Crystal & Case & Method & Remark & ¹¹⁵In hyperfine tensor average (Axx + Ayy + Azz)/3 [MHz] & ¹¹⁵In hyperfine coupling tensor principal component (smallest in magnitude) [MHz] & Intermediate-magnitude principal value of the ¹¹⁵In hyperfine tensor [MHz] & Principal value of A(¹¹⁵In) with the largest magnitude [MHz] \\
\hline
indium zinc oxide (amorphous, 1 In per 2 Zn) & In atom (neighbours O at 2.05, 2.05, 2.14, 2.19 and 2.35 Å; nearest metal Zn at 2.84 Å; 4.97 Å from the defect) at an O vacancy with one H 3.9 Å away (charge 0; as H on metal; the missing O was bonded to 1 In and 3 Zn; the metals nearest to the vacant site are In at 1.9 Å, Zn at 1.9 Å, In at 2.4 Å, In at 2.6 Å and Zn at 3.2 Å) & r²SCAN & not checked against measurements; a learned potential made the glass; it may ionize in a larger cell; this method's Ga and In couplings were 30 to 70% too small in two measured radicals; the isotropic part lacks core polarization; this form is never the stable one in HSE06 & 38.7 & 37.0 & 37.3 & 41.7 \\
a-In–Ga–Zn–O with cation ratio In:Ga:Zn = 2:1:1 & In atom (neighbours O at 2.09, 2.11, 2.16 and 2.28 Å; nearest metal Ga at 2.81 Å; 3.17 Å from the defect) with the most spin in its sphere at an O vacancy (charge +1; the missing O was bonded to 2 In, 1 Ga and 1 Zn; nearest metals Ga at 2.2 Å, Zn at 2.2 Å, In at 2.4 Å, In at 2.7 Å and In at 3.2 Å) & LAK on r²SCAN geometries & not checked against measurements; a learned potential made the glass; the isotropic part lacks core polarization; this form is never the stable one in HSE06 & 3906 & 3820 & 3828 & 4069 \\
a-InGaZnO₄ (cooling rate 3 K/ps) & In atom (neighbours O at 2.03, 2.10, 2.12 and 2.12 Å; nearest metal Zn at 3.00 Å; 2.5 Å from the defect) at an O vacancy with one H 4.1 Å away (charge 0; as H on metal; the missing O was bonded to 1 In, 1 Ga and 1 Zn; the metals nearest to the vacant site are In at 2.2 Å, Zn at 2.3 Å, In at 2.5 Å, Zn at 2.5 Å and Zn at 3.2 Å) & r²SCAN & not checked against measurements; a learned potential made the glass; the structure isn't a minimum in HSE06; it may ionize in a larger cell; this method's Ga and In couplings were 30 to 70% too small in two measured radicals; the isotropic part lacks core polarization; this form is never the stable one in HSE06 & 682 & 673 & 675 & 700 \\
amorphous In-Ga-Zn oxide (In:Ga:Zn = 1:4:1) & In atom (neighbours O at 2.06, 2.11, 2.15, 2.16 and 2.25 Å; nearest metal Zn at 3.07 Å; 4.35 Å from the defect) at an O vacancy with one H 3.7 Å away (charge 0; as H on metal; the missing O was bonded to 3 Ga; the metals nearest to the vacant site are Ga at 1.5 Å, Zn at 2.1 Å, Ga at 2.6 Å, Ga at 3.1 Å and In at 4.0 Å) & r²SCAN & not checked against measurements; a learned potential made the glass; this method's Ga and In couplings were 30 to 70% too small in two measured radicals; the isotropic part lacks core polarization; this form is never the stable one in HSE06 & 61.8 & 59.3 & 60.1 & 66.0 \\
amorphous In-Ga-Zn oxide (In:Ga:Zn = 4:2:3) & In atom (neighbours O at 2.07, 2.10, 2.17, 2.22 and 2.24 Å; nearest metal In at 3.26 Å; 4.4 Å from the defect) at an O vacancy holding one H (charge 0; as H on metal; the missing O was bonded to 3 In; nearest metals In at 2.0 Å, In at 2.0 Å, In at 2.3 Å, Zn at 2.8 Å and Zn at 3.0 Å) & LAK on r²SCAN geometries & not checked against measurements; a learned potential made the glass; it may ionize in a larger cell; the isotropic part lacks core polarization; this form is never the stable one in HSE06 & 126 & 125 & 125 & 127 \\
amorphous In-Ga oxide (In:Ga = 1:2) & In atom (neighbours O at 2.10, 2.14, 2.16, 2.43 and 2.44 Å; nearest metal Ga at 2.90 Å; 3.36 Å from the defect) with the most spin in its sphere at an O vacancy holding one H (charge 0; as H on metal; the missing O was bonded to 1 In and 2 Ga; nearest metals Ga at 1.7 Å, Ga at 1.9 Å, Ga at 3.0 Å, Ga at 3.2 Å and In at 3.3 Å) & HSE06 on r²SCAN geometries & not checked against measurements; a learned potential made the glass; it may ionize in a larger cell; this method's Ga and In couplings were 30 to 70% too small in two measured radicals; the isotropic part lacks core polarization; this form is never the stable one in HSE06 & 2974 & 2912 & 2918 & 3090 \\
a-In–Ga–Zn–O with cation ratio In:Ga:Zn = 10:1:1 & In atom (neighbours O at 2.00, 2.08, 2.09, 2.15 and 2.59 Å; nearest metal Zn at 3.06 Å; 3.72 Å from the defect) at an O vacancy (charge +1; the missing O was bonded to 3 In; nearest metals In at 2.2 Å, In at 2.3 Å, In at 2.8 Å, Zn at 3.6 Å and In at 3.7 Å) & HSE06 on r²SCAN geometries & not checked against measurements; a learned potential made the glass; it may ionize in a larger cell; this method's Ga and In couplings were 30 to 70% too small in two measured radicals; the isotropic part lacks core polarization; this form is never the stable one in HSE06 & 75.9 & 74.7 & 75.7 & 77.3 \\
indium zinc oxide (amorphous, 1 In per 5 Zn) & In atom (neighbours O at 2.15, 2.16, 2.21, 2.22, 2.26 and 2.31 Å; nearest metal Zn at 2.98 Å; 5.68 Å from the defect) at an O vacancy holding one H (charge 0; as H on metal; the missing O was bonded to 1 In and 3 Zn; nearest metals Zn at 1.9 Å, Zn at 2.2 Å, Zn at 2.2 Å, In at 2.7 Å and Zn at 3.1 Å) & LAK on r²SCAN geometries & not checked against measurements; a learned potential made the glass; it may ionize in a larger cell; the isotropic part lacks core polarization; this form is never the stable one in HSE06 & 45.8 & 45.6 & 45.8 & 46.0 \\